First-principles data

At the r²SCAN level, RaPbSi (radium lead silicide) [#31] shows a volume per atom of 37 Å^3/atom.
According to r²SCAN+rVV10, IrIn$_{3}$ intermetallic [#136] has a volume per atom of 22 Å^3/atom.